crystal; symmetry; theory; result
monoclinic Cl1 Cs1 Cu2 F5; Cc; DFT-r2SCAN; "ρ 4.36 g/cm3; energy above the convex hull of competing phases 44 meV per atom; atomisation energy per atom 3.49 eV/atom"
NaCl-type scandium monobismuthide; -; DFT-r2SCAN; atomic volume 27 Å^3/atom
hexagonal B1 Mo1 Ru1; P-62m; DFT-r2SCAN; "ρ 9.88 g/cm3; energy above the convex hull of competing phases 165 meV per atom; atomisation energy per atom 6.22 eV/atom; DOS at the Fermi level 0.70 per eV per atom"
tetragonal lanthanum oxide iodide (LaOI); P4/nmm; r2SCAN+D3; "ρ 5.91 g/cm3; energy above the convex hull of competing phases -236 meV per atom"